First-principles data

[r2SCAN] amorphous InGaZnO4 of low density (5.53 g/cm³), Zn atom (bonded to 4 O; 2.42 Å from the defect) at interstitial H (charge -1; as a hydroxyl; nearest metals Zn at 2.3 Å, Zn at 2.4 Å, Ga at 3.0 Å, In at 3.0 Å and Zn at 3.0 Å) (remark: such values missed their lab check; a learned potential made the glass; metals trap two of the electrons, and in HSE06 such forms are almost never as stable as charge +1; includes a lasting rearrangement of the glass; the sign means little, as η is near 1): quadrupole coupling C_Q of ⁶⁷Zn = -3.8 MHz, field-gradient asymmetry η = 0.92
[r2SCAN] a-In–Ga–Zn–O with cation ratio In:Ga:Zn = 3:1:2, Zn atom (bonded to 4 O; 3.23 Å from the defect) at an O vacancy holding one H (charge -1; as H on metal; the missing O was bonded to 3 In and 1 Zn; nearest metals Zn at 1.7 Å, In at 2.1 Å, In at 2.4 Å, In at 2.5 Å and In at 3.5 Å) (remark: such values missed their lab check; a learned potential made the glass; it may ionize in a larger cell; metals trap two of the electrons, and in HSE06 such forms are almost never as stable as charge +1): quadrupole coupling C_Q of ⁶⁷Zn = 27.2 MHz, field-gradient asymmetry η = 0.13
[r2SCAN] a-In–Ga–Zn–O with cation ratio In:Ga:Zn = 1:3:2, Zn atom (bonded to 3 O; to 4 O without the defect; 3.59 Å from the defect) at an O vacancy holding two H (charge +2; as one H on metal and a hydroxyl; the missing O was bonded to 2 In and 1 Ga; nearest metals Ga at 1.9 Å, In at 2.1 Å, In at 2.2 Å, Ga at 3.2 Å and Ga at 3.2 Å) (remark: such values missed their lab check; a learned potential made the glass): quadrupole coupling C_Q of ⁶⁷Zn = 50.2 MHz, field-gradient asymmetry η = 0.40
[r²SCAN with semicore states] amorphous In-Ga-Zn oxide (In:Ga:Zn = 2:1:2), Zn atom (bonded to 4 O at 1.90 to 2.04 Å), defect-free, quenched sample 3 (remark: such values missed their lab check; a learned potential made the glass): quadrupole coupling C_Q of ⁶⁷Zn = -18.3 MHz
[r2SCAN] amorphous indium-zinc oxide (1:1 In:Zn), Zn atom (neighbours O at 1.85, 1.89 and 1.94 Å; nearest metal Zn at 2.93 Å; 2.16 Å from the defect) at an O vacancy (charge +2; the missing O was bonded to 1 In and 3 Zn; nearest metals Zn at 2.0 Å, Zn at 2.2 Å, Zn at 2.5 Å, In at 2.6 Å and Zn at 3.4 Å) (remark: such values missed their lab check; a learned potential made the glass): quadrupole coupling C_Q of ⁶⁷Zn = 52.4 MHz, field-gradient asymmetry η = 0.31
[HSE06 on r²SCAN geometries] amorphous In-Ga-Zn oxide (In:Ga:Zn = 2:2:1), Zn atom (bonded to 4 O at 1.89 to 2.02 Å), defect-free, quenched sample 3 (remark: such values missed their lab check; a learned potential made the glass): quadrupole coupling C_Q of ⁶⁷Zn = -26.6 MHz
[HSE06 on r²SCAN geometries] amorphous In-Ga-Zn oxide (In:Ga:Zn = 2:1:1), Zn atom (bonded to 4 O at 1.92 to 2.13 Å), defect-free, quenched sample 3 (remark: such values missed their lab check; a learned potential made the glass): quadrupole coupling C_Q of ⁶⁷Zn = 21.1 MHz
[HSE06 on r²SCAN geometries] a-In–Ga–Zn–O with cation ratio In:Ga:Zn = 1:1:4, Zn atom (bonded to 4 O; to 5 O without the defect; 2.64 Å from the defect) at an O vacancy (charge +2; the missing O was bonded to 1 In, 1 Ga and 2 Zn; nearest metals Ga at 2.0 Å, Zn at 2.1 Å, Zn at 2.6 Å, In at 2.7 Å and Zn at 3.2 Å) (remark: such values missed their lab check; a learned potential made the glass; includes a lasting rearrangement of the glass): quadrupole coupling C_Q of ⁶⁷Zn = -18.3 MHz
[r2SCAN] amorphous indium-zinc oxide (1:2 In:Zn), Zn atom (bonded to 4 O; 2.52 Å from the defect) at interstitial H (charge -1; as a hydroxyl; nearest metals Zn at 2.5 Å, Zn at 2.5 Å, Zn at 2.7 Å, In at 2.9 Å and Zn at 3.1 Å) (remark: such values missed their lab check; a learned potential made the glass; it may ionize in a larger cell; metals trap two of the electrons, and in HSE06 such forms are almost never as stable as charge +1; includes a lasting rearrangement of the glass): quadrupole coupling C_Q of ⁶⁷Zn = 13.0 MHz, field-gradient asymmetry η = 0.87
[LAK on r²SCAN geometries] amorphous gallium-zinc oxide (1:2 Ga:Zn), Zn atom (bonded to 4 O; 3.94 Å from the defect) at interstitial H (charge -1; as a hydroxyl; nearest metals Zn at 2.4 Å, Ga at 2.5 Å, Zn at 2.5 Å, Zn at 2.5 Å and Ga at 3.0 Å) (remark: such values missed their lab check; a learned potential made the glass; metals trap two of the electrons, and in HSE06 such forms are almost never as stable as charge +1; the sign means little, as η is near 1): quadrupole coupling C_Q of ⁶⁷Zn = -25.1 MHz
[r²SCAN with semicore states] amorphous In-Zn oxide (In:Zn = 1:3), Zn atom (bonded to 4 O at 1.89 to 2.19 Å), defect-free, quenched sample 2 (remark: such values missed their lab check; a learned potential made the glass): quadrupole coupling C_Q of ⁶⁷Zn = 29.3 MHz
[LAK on r²SCAN geometries] a-In–Ga–Zn–O with cation ratio In:Ga:Zn = 1:3:6, Zn atom (bonded to 5 O; 2.75 Å from the defect) at interstitial H (charge -1; as a hydroxyl; nearest metals Ga at 2.4 Å, Zn at 2.5 Å, Zn at 2.6 Å, Zn at 2.7 Å and Ga at 2.9 Å) (remark: such values missed their lab check; a learned potential made the glass; metals trap two of the electrons, and in HSE06 such forms are almost never as stable as charge +1; includes a lasting rearrangement of the glass): quadrupole coupling C_Q of ⁶⁷Zn = 10.4 MHz